Q: What does LAK on r2SCAN geometries give for a Zn atom (with a share of the trapped electrons; neighbours O at 1.92, 2.03 and 2.11 Å; nearest metal In at 2.56 Å; 1.76 Å from the defect) at an O vacancy holding one H (charge -1; as H on metal; the missing O was bonded to 2 In and 2 Zn; nearest metals Zn at 1.8 Å, In at 2.0 Å, Zn at 2.3 Å, In at 2.7 Å and In at 3.7 Å) in amorphous In-Ga-Zn-O (In:Ga:Zn = 5:1:6) (remark: such values missed their lab check; a learned potential made the glass; it may ionize in a larger cell; metals trap two of the electrons, and in HSE06 such forms are almost never as stable as charge +1)?
A: The ⁶⁷Zn NQCC (C_Q) is -19.6 MHz and the η (EFG) is 0.68.

Task: estimate the LAK on r2SCAN geometries result for a Zn atom (bonded to 5 O at 1.92 to 2.24 Å) in amorphous InGaZnO4 of low density (5.53 g/cm³) (defect-free, quenched sample 6) (remark: such values missed their lab check; a learned potential made the glass).
Answer: ⁶⁷Zn NQCC (C_Q) -23.9 MHz

Q: What does LAK on r2SCAN geometries give for a Zn atom (bonded to 5 O; 3.83 Å from the defect) at interstitial H (charge -1; as H on metal; nearest metals Zn at 1.6 Å, In at 1.9 Å, In at 2.4 Å, In at 3.1 Å and In at 3.2 Å) in amorphous In-Ga-Zn-O (In:Ga:Zn = 4:2:3) (remark: such values missed their lab check; a learned potential made the glass; usually not the lowest form at this charge; includes a lasting rearrangement of the glass)?
A: The ⁶⁷Zn NQCC (C_Q) is 14.1 MHz.

Q: What does LAK on r2SCAN geometries give for a Zn atom (bonded to 4 O; 3.51 Å from the defect) at an O vacancy (charge 0; the missing O was bonded to 1 In and 3 Zn; nearest metals Zn at 1.7 Å, In at 1.9 Å, Zn at 2.1 Å, Zn at 2.4 Å and Zn at 3.2 Å) in amorphous In-Zn oxide (In:Zn = 1:3) (remark: such values missed their lab check; a learned potential made the glass; it may ionize in a larger cell; the sign means little, as η is near 1)?
A: The ⁶⁷Zn NQCC (C_Q) is 18.7 MHz.

Task: estimate the LAK on r2SCAN geometries result for a Zn atom (bonded to 5 O; 2.44 Å from the defect) at interstitial H (charge +1; as a hydroxyl; nearest metals Ga at 2.2 Å, Zn at 2.4 Å, Zn at 2.5 Å, Zn at 2.6 Å and Ga at 2.7 Å) in amorphous GaZnO_x (Ga/Zn = 1/1) (remark: such values missed their lab check; a learned potential made the glass).
Answer: ⁶⁷Zn NQCC (C_Q) 12.7 MHz

Q: What does LAK on r2SCAN geometries give for a Zn atom (bonded to 4 O; to 5 O without the defect; 2.52 Å from the defect) at interstitial H (charge +1; as a hydroxyl; nearest metals In at 2.5 Å, Zn at 2.5 Å, Zn at 2.5 Å, Ga at 2.7 Å and Ga at 3.0 Å) in amorphous In-Ga-Zn oxide (In:Ga:Zn = 3:1:2) (remark: such values missed their lab check; a learned potential made the glass)?
A: The ⁶⁷Zn NQCC (C_Q) is 15.7 MHz.

Q: What does HSE06 on r2SCAN geometries give for a Zn atom (bonded to 5 O; 3.78 Å from the defect) at an O vacancy holding one H (charge -1; as H on metal; the missing O was bonded to 1 In and 3 Zn; nearest metals Zn at 1.6 Å, Zn at 1.8 Å, In at 2.0 Å, Zn at 2.1 Å and Zn at 3.5 Å) in amorphous In-Ga-Zn-O (In:Ga:Zn = 1:1:4) (remark: such values missed their lab check; a learned potential made the glass; it may ionize in a larger cell; metals trap two of the electrons, and in HSE06 such forms are almost never as stable as charge +1)?
A: The ⁶⁷Zn NQCC (C_Q) is 31.4 MHz.

Task: estimate the HSE06 on r2SCAN geometries result for a Zn atom (bonded to 4 O at 1.88 to 2.00 Å) in amorphous In-Ga-Zn-O (In:Ga:Zn = 2:1:1) (non-defective cell, melt-quench realization 4) (remark: such values missed their lab check; a learned potential made the glass).
Answer: ⁶⁷Zn NQCC (C_Q) 16.6 MHz

Q: What does LAK on r2SCAN geometries give for a Zn atom (bonded to 5 O at 1.96 to 2.46 Å) in amorphous In-Ga-Zn oxide (In:Ga:Zn = 2:1:2) (defect-free, quenched sample 3) (remark: such values missed their lab check; a learned potential made the glass)?
A: The ⁶⁷Zn NQCC (C_Q) is 18.0 MHz.

Task: estimate the LAK on r2SCAN geometries result for a Zn atom (bonded to 4 O; 3.35 Å from the defect) at an O vacancy (charge +2; the missing O was bonded to 1 In, 1 Ga and 2 Zn; nearest metals Zn at 1.8 Å, In at 2.3 Å, Zn at 2.5 Å, Zn at 3.0 Å and Ga at 3.1 Å) in amorphous In-Ga-Zn oxide (In:Ga:Zn = 1:1:2) (remark: such values missed their lab check; a learned potential made the glass; includes a lasting rearrangement of the glass).
Answer: ⁶⁷Zn NQCC (C_Q) 25.3 MHz

Q: What does r2SCAN give for a Zn atom (bonded to 4 O; 3.62 Å from the defect) at interstitial H (charge -1; as H on metal; nearest metals Zn at 1.7 Å, In at 1.9 Å, Zn at 2.8 Å, Zn at 2.9 Å and Zn at 3.2 Å) in amorphous In-Ga-Zn-O (In:Ga:Zn = 1:3:6) (remark: such values missed their lab check; a learned potential made the glass; usually not the lowest form at this charge)?
A: The ⁶⁷Zn NQCC (C_Q) is -25.3 MHz and the η (EFG) is 0.15.

Task: estimate the r2SCAN result for a Zn atom (bonded to 4 O at 1.91 to 2.08 Å) (the highest in coupling of 3 such) in amorphous In-Ga-Zn-O (In:Ga:Zn = 2:2:1) (non-defective cell, melt-quench realization 1) (remark: such values missed their lab check; a learned potential made the glass).
Answer: ⁶⁷Zn NQCC (C_Q) 26.2 MHz and η (EFG) 0.68